β-silicon nitride (P63/m, no. 176), complex formed by the O interstitial and a Si vacancy, charge +3, spin 1/2, about C1 symmetry, nucleus: Si with 4 N at 1.71 to 1.89 Å, 2.91 Å from the atom with the most spin by HSE06 (remark: the isotropic part lacks core polarization) → principal ²⁹Si hyperfine value (smallest in size) -6.86 MHz, principal ²⁹Si hyperfine value (middle in size) -7.61 MHz, principal ²⁹Si hyperfine value (largest in size) -13.8 MHz
hydrogen interstitial close to the amorphous HfO2/amorphous InGaZnO4 interface, 0.5 Å into a-HfO2 from interface 1, q = +1: 1 O neighbors, q = -1: 1 In + 1 Zn neighbors, E_F = E_VBM(a-InGaZnO4), H2 molecule reference by HISS (remark: one site in one model; not checked against measurements) → formation energy (charge +1) -3.99 eV, formation energy (charge -1) 5.07 eV
bond scission of adsorbed CH3CH2CH2CH that gives CH3CH2CH2C* and H* on iridium (211) by harmonic transition-state theory on RPBE//rev-vdW-DF2 → log10 of the forward rate constant in s⁻¹ (200 °C) 10.4, log10 of the forward rate constant in s⁻¹ (300 °C) 10.9, log10 of the forward rate constant in s⁻¹ (400 °C) 11.3, log10 of the backward rate constant in s⁻¹ (300 °C, per site at unit coverages) 6.4
vacancy–substitutional complex V_S–Cr_W in a freestanding 2H-WS2 sheet by HSE06 (remark: such values missed their lab check) → transition level above valence band (+1/0) 0.00 eV, transition level below conduction band (+1/0) 2.36 eV, transition level relative to the vacuum level (+1/0) -6.11 eV, transition level above valence band (0/-1) 1.18 eV, transition level below conduction band (0/-1) 1.18 eV, transition level relative to the vacuum level (0/-1) -4.93 eV
gas-phase dissociation TiMeCl2⁺ → TiMeCl + Cl⁺ by ωB97M-V//ωB97X-D3(BJ) (remark: not checked against measurements) → dissociation energy at 0 K 9.31 eV
pseudomorphic Mg/Mo(100) by r²SCAN+rVV10 (remark: this method missed its lab check on wetting; the slab's magnetism may be an artefact) → energy per atom to add monolayer 1 from the unstrained bulk metal (negative if it wets) -1.24 eV, energy per atom to add monolayer 2 from the unstrained bulk metal 0.01 eV, energy per atom to add monolayer 3 from the unstrained bulk metal 0.04 eV, change in surface energy from the first monolayer, against the bulk metal -2.01 J/m², binding energy per atom of the first monolayer against free atoms (positive if bound) 3.05 eV, energy per atom to bury the first monolayer under the substrate's top layer 2.97 eV
S at the Σ27 (115)[1-10] symmetric tilt grain boundary in fcc Cu, substitutional solute on the Cu site, 1.0 atoms nm⁻² by LAK + Landauer transport (remark: the same calculation in r2SCAN missed its lab check on pure metals' clean boundaries; may depend on the cell's size; may not be converged; the boundary changed form in its last relaxation) → specific resistance added to the clean boundary's 0.134 fΩ m², specific resistance 0.258 fΩ m², mean electron reflection probability 22.5 %, Landauer conductance per area 0.8727 ×10¹⁵ S/m²
InGaZnO4 (P2/m), Li on Zn's site, Ga and Zn ordered in rows, charge +1, spin 1, about C1 symmetry, nucleus: In with 6 O at 2.15 to 2.26 Å, 3.09 Å from the atom with the most spin by DD-PBE0 on HSE06 geometries → quadrupole coupling eQVzz/h of ¹¹⁵In 203 MHz, net spin on the atom (in its Voronoi cell) -0.003 electrons
isolated Cr⁰–Nb⁰ atom pair, lowest state found, E(AB) − E(A) − E(B) by scalar-relativistic Hartree-Fock (remark: not checked against measurements) → interaction energy (1.2 Å apart) 39.97 eV, interaction energy (1.3 Å apart) 25.96 eV, interaction energy (1.4 Å apart) 17.34 eV, interaction energy (1.5 Å apart) 11.84 eV, interaction energy (1.6 Å apart) 8.327 eV, interaction energy (1.8 Å apart) 4.490 eV
the (11-27)[1-100] symmetric tilt grain boundary in hcp Zr by PBEsol + Landauer transport (remark: the same calculation in r2SCAN missed its lab check; may depend on the cell's size) → specific resistance 3.18 fΩ m², mean electron reflection probability 66.6 %, Landauer conductance per area 0.2095 ×10¹⁵ S/m²
nickel (Ni) (Fm-3m, no. 225), bound vacancy–carbon pair, ferromagnetic host with equilibrated vacancies, in 1 bar CH4 + 1 bar H2, compound phases excluded by r²SCAN on rescaled RPBE geometries (remark: not checked against measurements; this functional tends to overestimate metals' moments) → log10 of the solubility in C atoms per host atom (100 °C) -39.7, log10 of the solubility in C atoms per host atom (400 °C) -19.3, log10 of the solubility in C atoms per host atom (800 °C) -9.6
AlCl2F adsorbed on Al/Co-terminated CoAl(110) by rev-vdW-DF2 (remark: this method missed its lab check on binding energies; some starts fell apart, so it may be short-lived) → harmonic free energy of adsorption at 10 Pa (200 °C) -0.72 eV, harmonic free energy of adsorption at 10 Pa (300 °C) -0.46 eV, harmonic free energy of adsorption at 10 Pa (400 °C) -0.20 eV